[Fe(C6H5N3)(H2O)5]²⁺ complex in water, octahedral, quintet, ligand bound by 1 ring N, protonated at ring N; ligand, in any protonation state: benzotriazole by B3LYP-D4/C-PCM with no outer waters → highest harmonic wavenumber 3832 cm-1
Ru(0001) with a quarter monolayer of atomic oxygen adsorbed at hcp hollows in a (2×2) arrangement, Cl atom (bonded to Hf, and to 2 Ru of the surface) of intact adsorbed HfCl4, coverage 0.99 per nm² by PBEsol ΔSCF on r2SCAN+rVV10 geometries (remark: its lab check passed, but had no case like this) → core-level Cl 2p3/2 binding energy (from the Fermi level, calibrated to one measured line) 198.83 eV
CH2CH* → CH2C* + H* on the Si-terminated NbSi2(10-12) surface by optB88-vdW//rev-vdW-DF2 (remark: not checked against measurements) → reaction energy (each species adsorbed separately) -0.12 eV
amorphous form of Ga2O3, hydroxyl's O at an O vacancy holding two H (charge +2) by r2SCAN ΔSCF (remark: a learned potential made the glass; without the cell's charged background, about 0.2 eV higher per unit of positive charge) → core-level O 1s binding-energy shift (relative to its element's mean in the defect-free film, mean over 4 sites) 1.27 eV, core-level O 1s binding-energy shift (relative to its element's mean in the defect-free film, lowest of 4 sites) 1.09 eV, core-level O 1s binding-energy shift (relative to its element's mean in the defect-free film, highest of 4 sites) 1.60 eV